compound; system; method; length of the shortest bond between central Ge and ligand N [Å]; longest center-to-ligand Ge–N distance [Å]; angle subtended at Ge by two N atoms [degrees]
gaseous Ge(NMe2)2⁺; doublet, cation of: bis(dimethylamido)germanium; ωB97X-D3(BJ); 1.785; 2.035; 96